Simulation summary

hydroxylated (101) surface of α-cristobalite SiO$_{2}$, 4.9 OH nm⁻², all single silanols, reaction O-SiHMe2* + O3 → O-SiMe2(OOOH)* (oxidant's insertion; following O-H* + SiH2Me2 → O-SiHMe2* + H2; the grafted Si is bonded to one O of the surface), cell cross-section 1.63 nm² parallel to the surface by rev-vdW-DF2//r2SCAN+rVV10 (remark: not checked against measurements; one determinant describes ozone poorly) -> barrier height referenced to the adsorbed state -0.01 eV, apparent activation energy (TS relative to the separated reactants) -0.31 eV, reverse barrier 3.17 eV, overall kinetic barrier (largest cumulative energy climb between any state and a later one) 0.00 eV